Formula  Symmetry  System  Functional  Remark  Work function [eV]
palladium silver fluoride (PdAgF₄)  C2/m, monoclinic  (100) slab, film 14.3 angstroms in thickness  HSE06  doubtful  6.97
cobalt boride (Co₃B)  Pnma, orthorhombic  (100) slab, film 12.7 angstroms in thickness  PBEsol  -  4.82
tantalum tungsten molybdenum sulfide (TaWMo₃S₁₀)  Cm, monoclinic  two-dimensional structure, N = 2 layers  LDA  -  6.06
U-Ir-Sn compound U₂Ir₂Sn  P4/mbm, tetragonal  (100) slab, film 11.4 angstroms in thickness  LDA  -  3.49
Nb-Co-Al compound NbCoAl  Pnma, orthorhombic  (001) slab, film 10.9 angstroms in thickness  PBEsol  -  4.07
magnesium zirconium arsenide (MgZr₂As₂)  P4/mbm, tetragonal  (100) slab, film 14.6 angstroms in thickness  LDA  -  4.28
(112̄0)-oriented Y₄SeS₂ surface  R3̄m, rhombohedral  film 5.8 angstroms in thickness  HSE06  -  2.68
Ti-Pd-In compound TiPdIn  -  thin film exposing the (101̄0) face, ca. 8 Å thick  PBEsol  -  4.86